compound & space group & case & theory & ionization energy [eV] \\
\hline
tetragonal Zn$_{5}$S$_{4}$Te & I$\bar{4}$m2, #119 & (100) surface, 6.0 Å slab & PBE & 5.05 \\